DFT results

V_O with 2 added H near the a-HfO2/a-InGaZnO4 interface, z = 6.3 Å into amorphous InGaZnO4, with z = 0 at interface 1; HSE06 hybrid DFT (remark: one site in one model; includes a wider rearrangement of the stack; the passivant doesn't stay bonded at the defect; not checked against measurements); binding energy (positive if bound) relative to 2 separate atoms of interstitial H 5.8 Å into the amorphous InGaZnO4, Fermi level at the CBM of amorphous InGaZnO4 -0.91 eV